Within GGA-PBEsol, Cs2BiF6 in P-3m1 is found to have a shear modulus (Hill average) of 9.36 GPa, a Young's modulus (Hill average) of 24.45 GPa, an elastic constant C11 of 35.46 GPa, an elastic constant C12 of 16.11 GPa, an elastic constant C13 of 14.97 GPa and an elastic constant C33 of 27.31 GPa. NaCsS in R-3m, No. 166 was studied in GGA-PBEsol, where its shear modulus (Hill average) equals 6.88 GPa, its Young's modulus (Hill average) equals 17.78 GPa, its elastic constant C11 equals 25.81 GPa, its elastic constant C12 equals 9.99 GPa and its elastic constant C13 equals 12.43 GPa. Within GGA-PBEsol, ordered Cd0.2Hg0.8Se0.8Te0.2 in Imm2, No. 44 is found to have a shear modulus (Hill average) of 14.11 GPa, a Young's modulus (Hill average) of 38.64 GPa, a Poisson's ratio (Hill average) of 0.369, a longitudinal speed of sound in a polycrystal of 2.999 km/s, a transverse speed of sound in a polycrystal of 1.366 km/s and an elastic Debye temperature of 147.8 K. Within PET-OMat-S (machine-learned potential), PdV2 in P4/nmm, No. 129 is found to have a shear modulus (Hill average) of 44.55 GPa, a Young's modulus (Hill average) of 123.1 GPa, an elastic constant C11 of 225.1 GPa, an elastic constant C12 of 151.6 GPa, an elastic constant C13 of 148.7 GPa and an elastic constant C33 of 211.9 GPa. Within PET-OMat-S (machine-learned potential), Al2AgLiS4 in I-42m, No. 121 is found to have a shear modulus (Hill average) of 24.10 GPa, a Young's modulus (Hill average) of 63.22 GPa, an elastic constant C11 of 77.28 GPa, an elastic constant C12 of 53.13 GPa, an elastic constant C13 of 41.70 GPa and an elastic constant C33 of 77.42 GPa. Within GGA-PBEsol, Ag2InGaSe4 in I-42m is found to have a shear modulus (Hill average) of 16.18 GPa, a Young's modulus (Hill average) of 44.35 GPa, an elastic constant C11 of 68.05 GPa, an elastic constant C12 of 50.47 GPa, an elastic constant C13 of 50.93 GPa and an elastic constant C33 of 75.08 GPa. ordered InP0.4Sb0.6 in Imm2, No. 44 was studied in GGA-PBEsol, where its shear modulus (Hill average) equals 24.23 GPa, its Young's modulus (Hill average) equals 62.60 GPa, its Poisson's ratio (Hill average) equals 0.292, its Vickers hardness (empirical estimate) equals 3.659 GPa, its longitudinal speed of sound in a polycrystal equals 3.894 km/s and its transverse speed of sound in a polycrystal equals 2.111 km/s. Within GGA-PBEsol, BNbO4 in F-43m is found to have a shear modulus (Hill average) of 35.00 GPa, a Young's modulus (Hill average) of 96.53 GPa, an elastic constant C11 of 165.1 GPa, an elastic constant C12 of 117.0 GPa and an elastic constant C44 of 44.99 GPa. Within SevenNet-l3i5 (machine-learned potential), In5As3S2O in Pmm2, No. 25 is found to have a shear modulus (Hill average) of 12.95 GPa, a Young's modulus (Hill average) of 34.23 GPa, a highest zone-centre vibration of the computed cell of 637.7 cm⁻¹, a Poisson's ratio (Hill average) of 0.322, a longitudinal speed of sound in a polycrystal of 3.310 km/s and a transverse speed of sound in a polycrystal of 1.698 km/s. Al4CuAg in P3m1, No. 156 was studied in EAM (force field), where its shear modulus (Hill average) equals 32.30 GPa, its Young's modulus (Hill average) equals 87.05 GPa, its elastic constant C11 equals 149.1 GPa, its elastic constant C12 equals 78.18 GPa, its elastic constant C13 equals 68.31 GPa and its elastic constant C33 equals 132.6 GPa. Within r²SCAN, SrMg2N2 in P-3m1 is found to have a shear modulus (Hill average) of 78.72 GPa, a Young's modulus (Hill average) of 188.1 GPa, an elastic constant C11 of 203.9 GPa, an elastic constant C12 of 51.98 GPa and an elastic constant C13 of 52.89 GPa. alpha-GaAgO2 in R-3m, No. 166 was studied in r²SCAN, where its shear modulus (Hill average) equals 48.51 GPa, its Young's modulus (Hill average) equals 132.2 GPa, its elastic constant C11 equals 258.4 GPa, its elastic constant C12 equals 92.98 GPa, its elastic constant C13 equals 80.74 GPa and its elastic constant C33 equals 450.9 GPa. CsAcSeTe in R3m was studied in PET-OMat-S (machine-learned potential), where its shear modulus (Hill average) equals 13.92 GPa, its Young's modulus (Hill average) equals 35.09 GPa, its elastic constant C11 equals 46.56 GPa, its elastic constant C12 equals 14.36 GPa, its elastic constant C13 equals 14.90 GPa and its elastic constant C33 equals 39.02 GPa. Within PET-OMat-S (machine-learned potential), B6Ge in R-3m, No. 166 is found to have a shear modulus (Hill average) of 100.7 GPa, a Young's modulus (Hill average) of 247.1 GPa, an elastic constant C11 of 355.6 GPa, an elastic constant C12 of 123.5 GPa, an elastic constant C13 of 47.38 GPa and an elastic constant C33 of 250.2 GPa. Cu2Al2TeSeS2 in P1 was studied in PET-MAD-S 1.6 (machine-learned potential), where its shear modulus (Hill average) equals 30.15 GPa, its Young's modulus (Hill average) equals 78.88 GPa, its highest zone-centre vibration of the computed cell equals 413.7 cm⁻¹, its energy of mixing from Cu2Al2SeS3 and Cu2Al2Te3Se in the C2 structure equals 23.92 meV/atom, its Poisson's ratio (Hill average) equals 0.308 and its longitudinal speed of sound in a polycrystal equals 4.952 km/s. Within PET-OMat-S (machine-learned potential), Zr2TiNiSi4 in Pm is found to have a shear modulus (Hill average) of 54.20 GPa, a Young's modulus (Hill average) of 143.0 GPa, a Poisson's ratio (Hill average) of 0.319, a longitudinal speed of sound in a polycrystal of 6.180 km/s, a transverse speed of sound in a polycrystal of 3.183 km/s and an elastic Debye temperature of 424.9 K.